Calculated properties

compound & system & theory & remark & result \\
\hline
amorphous Al2O3 with 7.2 OH/nm² & H2 adsorbed on a full inhibitor layer of ethanol (bound by EtOH + OH* → C2H5O* + H2O; 5.4 per nm²), A = 1.11 nm², P = 10 Pa & transition-state theory on r²SCAN+rVV10 & this method missed its lab check on layers' densities and losses; one patch of a glass that a learned potential made; the reference surface relaxed to a lower form; the slab has a lower form & log10(equilibrium coverage) of the molecularly adsorbed species at 250 °C, as a fraction of sites and with reactions neglected -9.0 \\
amorphous Si3N4 with 4.3 NH2 and 4.3 NH per nm² & FC6H4NH2 adsorbed, 1.16 nm² cell, gas at 10 Pa & transition-state theory on ωB97M-V//r²SCAN+rVV10 & not checked against measurements; one patch of a glass that a learned potential made; the reference surface relaxed to a lower form; the slab has a lower form & log10(equilibrium coverage) of the molecularly adsorbed species at 250 °C, as a fraction of sites and with reactions neglected -5.5 \\
SiO2(101) (α-cristobalite, 4.9 single SiOH/nm²) & MoOCl4 adsorbed, A = 1.63 nm², P = 10 Pa & transition-state theory on r²SCAN+rVV10 & not checked against measurements & log10(equilibrium coverage) of the molecularly adsorbed species at 250 °C, as a fraction of sites and with reactions neglected -5.3 \\
bare Cu(111) slab & RuO4 adsorbed on a full inhibitor layer of benzenethiol (bound by PhSH → C6H5S* + ½ H2; 5.4 per nm²), less one molecule per cell,, A = 1.48 nm², P = 10 Pa & transition-state theory on rev-vdW-DF2//r²SCAN+rVV10 & not checked against measurements; it binds more strongly between the inhibitors; the adsorbed precursor is ionized, so this holds only at about one per cell; with estimated vibrations & log10(equilibrium coverage) of the molecularly adsorbed species at 250 °C, as a fraction of sites and with reactions neglected -5.5 \\
bare W(110) slab & (diisopropylamino)silane adsorbed on a full inhibitor layer of (dimethylamino)trimethylsilane (bound by SiMe3(NMe2) → SiC5H14N* + ½ H2; 2.0 per nm²), less one molecule per cell,, A = 1.48 nm², P = 10 Pa & transition-state theory on optB88-vdW//r²SCAN+rVV10 & not checked against measurements; with estimated vibrations & log10(equilibrium coverage) of the molecularly adsorbed species at 250 °C, as a fraction of sites and with reactions neglected 0.0 \\
bare Ru(0001) slab & tris(dimethylamino)silane adsorbed, A = 1.01 nm², P = 10 Pa & transition-state theory on optB88-vdW//r²SCAN+rVV10 & not checked against measurements & log10(equilibrium coverage) of the molecularly adsorbed species at 250 °C, as a fraction of sites and with reactions neglected -2.7 \\
a-Si2N2O (NH2: 1.7 nm⁻², OH: 3.4 nm⁻², NH: 3.4 nm⁻²) & SiH4 adsorbed, A = 1.18 nm², P = 10 Pa & transition-state theory on HSE06-D3(BJ)//r²SCAN+rVV10 & not checked against measurements; one patch of a glass that a learned potential made; the slab has a lower form & log10(equilibrium coverage) of the molecularly adsorbed species at 250 °C, as a fraction of sites and with reactions neglected -7.5 \\
amorphous HfO2 with 6.7 OH per nm² & HfI4 adsorbed on a full inhibitor layer of butanethiol (bound by BuSH + OH* → C4H9S* + H2O; 3.3 per nm²), 1.19 nm² cell, gas at 10 Pa & transition-state theory on HSE06-D3(BJ)//r²SCAN+rVV10 & not checked against measurements; one patch of a glass that a learned potential made; with estimated vibrations & log10(equilibrium coverage) of the molecularly adsorbed species at 250 °C, as a fraction of sites and with reactions neglected 0.0 \\
bare TiN(100) & tricarbonyl(cycloheptatriene)molybdenum adsorbed on a full inhibitor layer of butanal (bound by butanal → C4H7O* + ½ H2; 5.6 per nm²), less one molecule per cell,, 1.78 nm² cell, gas at 10 Pa & transition-state theory on optB88-vdW//r²SCAN+rVV10 & not checked against measurements; with estimated vibrations & log10(equilibrium coverage) of the molecularly adsorbed species at 250 °C, as a fraction of sites and with reactions neglected -6.9 \\
amorphous Ta2O5 with 4.7 OH per nm² & tricarbonyl(trimethylenemethane)ruthenium adsorbed on a full inhibitor layer of bis(dimethylamino)dimethylsilane (bound by SiMe2(NMe2)2 + H* → SiC4H12N* + C2H7N; 3.1 per nm²), 1.27 nm² cell, gas at 10 Pa & transition-state theory on rev-vdW-DF2//r²SCAN+rVV10 & not checked against measurements; one patch of a glass that a learned potential made; the slab has a lower form; with estimated vibrations & log10(equilibrium coverage) of the molecularly adsorbed species at 250 °C, as a fraction of sites and with reactions neglected -10.9 \\
bare Mo(110) slab & MoO2Cl2 adsorbed on a full inhibitor layer of C6H6 (bound by C6H6 → C6H5* + ½ H2; 2.6 per nm²), A = 1.54 nm², P = 10 Pa & transition-state theory on optB88-vdW//r²SCAN+rVV10 & not checked against measurements; it binds more strongly between the inhibitors; with estimated vibrations & log10(equilibrium coverage) of the molecularly adsorbed species at 400 °C, as a fraction of sites and with reactions neglected -3.9 \\
a-WO3 with 4.1 OH/nm² (W native oxide model) & bis(cyclopentadienyl)dihydridomolybdenum adsorbed, A = 1.46 nm², P = 10 Pa & transition-state theory on r²SCAN+rVV10 & not checked against measurements; one patch of a glass that a learned potential made & log10(equilibrium coverage) of the molecularly adsorbed species at 250 °C, as a fraction of sites and with reactions neglected -1.7 \\